Q: What does PET-MAD-S 1.6 (machine-learned potential) give for Bi3K3S2Se3Te in Cm, monoclinic?
A: The ΔHf is -0.90 eV per atom.